Calculations on SmMgSb [I4/mmm, no. 139] with r2SCAN meta-GGA yield an E$_{f}$ of -0.91 eV per atom.

With r2SCAN meta-GGA, we obtain for IrSi$_{2}$ [Cmce, no. 64] an elastic shear modulus of 96 GPa and an elastic modulus (E) of 250 GPa.

Calculations on LaYO$_{2}$ [R$\bar{3}$m, no. 166] with DFT (PBEsol) yield a volume of 18.7 Å^3/atom.

With r2SCAN+U, we obtain for the (100) surface plane of orthoferrite YFO a surface energy per unit area of 1.36 J/m².

Calculations on Ga4SbAsP2 [Pc] with r2SCAN+rVV10 yield an E$_{compound}$ − E$_{competing}$ phases of 36 meV per atom.

Calculations on Nb3Mo2Ge3C [P63/mcm] with r2SCAN meta-GGA yield an E$_{f}$ of -0.44 eV per atom.

Calculations on Ba3Sr4Ge13 [P21/m] with r2SCAN meta-GGA yield an elastic shear modulus of 30 GPa and an elastic modulus (E) of 74 GPa.

With r2SCAN meta-GGA, we obtain for Lu$_{7}$AgGe$_{4}$O$_{20}$ [C2/c, no. 15] an E$_{f}$ of -2.81 eV per atom.

With r2SCAN meta-GGA, we obtain for Pd2USe4 [I41/a] a volume of 22.5 Å^3/atom.

Calculations on ScZr$_{3}$Si$_{4}$Te$_{4}$ [P4mm, no. 99] with r2SCAN+rVV10 yield a volume of 22.3 Å^3/atom.

Calculations on Mg$_{3}$NiO$_{4}$ [Pm$\bar{3}$m, no. 221] with r2SCAN+U+rVV10 yield a smallest vertical gap to the next band up among states near the conduction band edge of 0.64 eV, a lightest principal electron mass of 1.60 mₑ, a heaviest principal electron mass of 1.60 mₑ, an absolute CBM offset between spin channels of 0.00 eV, an energy separation to the next conduction band at the CBM of 0.85 eV and a minimum splitting between the top two valence bands near the VBM of 0.00 eV.

With r2SCAN meta-GGA, we obtain for Ta3Ni4Si2 [Cmcm] a transport spin polarisation P$_{t}$ (negative for minority spin) of 55 %, a lowest plasma frequency ω$_{p}$ along any direction of 1.47 eV, an intraband plasma frequency maximised over crystal directions of 2.29 eV, a ρλ figure of merit of 28.3 10⁻¹⁶ Ω m², a best-axis ρλ product of 19.3 10⁻¹⁶ Ω m² and a resistivity scaling figure of merit ρ$_{0}$ × λ (worst axis) of 38.3 10⁻¹⁶ Ω m².